DFT results

Formula, Symmetry, Case, Theory, Remark, Result
CdZn2S2Se, I-4m2, "(100) surface, 9.9 Å film", LDA, -, VBM depth below vacuum 5.84 eV
NaCaLaI6, P312, -, PET-OMat-S+D3(BJ) (machine-learned potential), -, atomic volume 40.7 Å³/atom
WMoSi4, P4/mmm, "neutral silicon-on-molybdenum antisite (Si_Mo), 24-atom supercell, referenced to the pure elements", MACE-MPA-0 (machine-learned potential), -, formation energy E_f 4.85 eV
Pd6Au3In2Bi, Fmmm, -, PBE, -, average DOS within approximately ±0.4 eV of the Fermi level 0.379 states/eV per atom
orthorhombic ZnSiN2, Pna21, "(010) surface, 9.5 Å film", HSE06, -, calculated band gap 3.79 eV
Si3CGe2, I-4m2, -, PBE+D3(BJ), -, average DOS within approximately ±0.4 eV of the Fermi level 0.096 states/eV per atom
C54 TiSi2(1 0 0) slab, -, 6.0 Å thick film, PBE, -, average DOS within approximately ±0.2 eV of the Fermi level 0.694 states/eV per atom
B27 TiSi(0 0 1) slab, -, 12.5 Å thick film, PET-MAD-S 1.6 (machine-learned potential), -, surface formation energy 2.54 J/m²
Fe3Co, R-3m, "nickel atom occupying a cobalt lattice site (Ni_Co), x_Ni = 20%", LDA (VWN), -, average DOS within approximately ±0.4 eV of the Fermi level 0.999 states/eV per atom; electron spin polarization in an energy window around EF -12.66 %; total magnetization of the cell 42.57 μB; highest spin magnetic moment among all atomic sites 2.357 μB
AuAlC2N4, C2/m, -, mBJ, -, calculated width of the largest electronic gap close to EF 2.493 eV; calculated HOMO-LUMO energy gap ΔEHL 2.493 eV
ZnSnSb2(11-20) slab, R3m, 6.7 Å thick film, PBEsol, -, ⟨dNN⟩ 2.680 Å; z_max − z_min of the slab's atomic positions 4.984 Å; minimum interatomic distance 2.586 Å
monoclinic CoAs2(0 0 1) slab, -, 5.3 Å thick film, PBE, doubtful: it includes the strain energy of another functional's geometry, surface formation energy 0.99 J/m²
Ru8CuAl7, I4/mmm, "zinc atom occupying an aluminum lattice site (Zn_Al) (site 2 of 3), 1-in-14 replacement", optB86b-vdW, doubtful: it includes the strain energy of another functional's geometry, ΔE_sub 1.66 eV
TaNb5P6, Imm2, -, PBEsol, doubtful: it includes the strain energy of another functional's geometry, ΔHf -1.07 eV atom⁻¹
Rh(1 1 1) slab, Fm-3m, 11.1 Å thick film, MEAM (force field), -, surface formation energy 2.60 J/m²
HfSSe, C2/m, "sheet, 1 layer", PET-MAD-S 1.6+D3(BJ) (machine-learned potential), -, cleaving energy 0.33 J/m²